Simulation summary

| compound | method | remark | segregation energy, E_seg, with respect to the most stable bulk site in Au (negative for attraction) [eV] |
|---|---|---|---|
| Pd diffusing along the Σ7 (321) grain boundary with symmetric tilt about [1̄11] in face-centred cubic Au | PBEsol | the same calculation in r2SCAN missed its lab check | 0.03 |